At the HSE06+rVV10 on r²SCAN+rVV10 geometries level, one Ga atom on free-standing monolayer 1H-MoTe2 with one Te vacancy in the upper face (remark: not checked against measurements) shows an Ea for penetration of the sheet from above, from the landing site of 3.70 eV and an energy barrier for penetration through the sheet from below, measured from the landing site of 2.00 eV.
At the HSE06-D3(BJ) on r²SCAN+rVV10 geometries level, single B atom on free-standing 1H-WSe2 (monolayer), two Se vacancies, one per face, at the shortest possible distance (remark: r2SCAN+rVV10 missed the one such barrier measured; bonds of the sheet break open; only between two bound sites, not for getting free; leaving the opening costs more; partly strain, at r2SCAN+rVV10's lattice constant) shows a through-sheet diffusion barrier measured from the landing position of 0.49 eV.
According to rev-vdW-DF2 on r²SCAN+rVV10 geometries, Sc adatom on free-standing O-doped 1H-MoTe2 monolayer (one upper-face Te replaced by O) (remark: not checked against measurements; a trap on the path costs more to leave; from below, a trap on the path costs more to leave; the highest hop lies on one face, not in the crossing) has an Ea for penetration of the sheet from above, from the landing site of 1.98 eV and an energy barrier for penetration through the sheet from below, measured from the landing site of 0.26 eV.
According to r²SCAN+rVV10, Pt single atom on free-standing 1L 1H-MoS2 with an opposite-face S divacancy at minimum separation, at 2% biaxial tensile strain (remark: not checked against measurements; the top is a crossing of two electronic states; leaving the opening costs more) has a through-plane migration barrier across the sheet from the landing site of 1.37 eV.
At the RPBE on r²SCAN+rVV10 geometries level, one K atom on substrate-free monolayer 1H-MoTe2 with one vacant Mo site (remark: not checked against measurements; assumes that the spin changes freely) shows a through-plane migration barrier across the sheet from the landing site of 2.82 eV.
At the rev-vdW-DF2 on r²SCAN+rVV10 geometries level, one Ga atom on free-standing monolayer 1T-HfSe2 with two Se vacancies, one in each face and as close as they can be (remark: not checked against measurements; may not be converged; the empty opening is metastable; assumes that the spin changes freely; leaving the opening costs more) shows a through-plane migration barrier across the sheet from the landing site of 0.24 eV.
At the RPBE on r²SCAN+rVV10 geometries level, one Cs atom on free-standing monolayer 1H-WSe2 with O in place of one Se of the upper face (remark: not checked against measurements) shows an Ea for penetration of the sheet from above, from the landing site of 11.10 eV and an energy barrier for penetration through the sheet from below, measured from the landing site of 10.69 eV.
According to rev-vdW-DF2 on r²SCAN+rVV10 geometries, one gallium atom on an unsupported 1T-PtSe2 monolayer with two selenium vacancies, one on each side, at the closest possible distance (remark: not checked against measurements; leaving the opening costs more) has a through-plane migration barrier across the sheet from the landing site of 0.90 eV.
At the rev-vdW-DF2 on r²SCAN+rVV10 geometries level, one N atom on free-standing monolayer h-BN with a four-atom hole (one B and its three neighbours) (remark: r2SCAN+rVV10 missed the one such barrier measured; bonds of the sheet break open; only between two bound sites, not for getting free; leaving the opening costs more; changing places with one of the sheet's atoms may be far easier; partly strain, at r2SCAN+rVV10's lattice constant) shows a through-sheet diffusion barrier measured from the landing position of 0.03 eV.
At the rev-vdW-DF2 on r²SCAN+rVV10 geometries level, Re adatom on free-standing single-layer hexagonal BN with an SW defect (remark: not checked against measurements) shows an Ea for penetration of the sheet from above, from the landing site of 2.84 eV and an energy barrier for penetration through the sheet from below, measured from the landing site of 2.84 eV.
According to rev-vdW-DF2 on r²SCAN+rVV10 geometries, Ta on free-standing pristine 1L 1H-MoS2 under +4% biaxial strain (tensile) (remark: not checked against measurements; a trap on the path costs more to leave; the highest hop lies on one face, not in the crossing; assumes that the spin changes freely) has a through-plane migration barrier across the sheet from the landing site of 1.18 eV.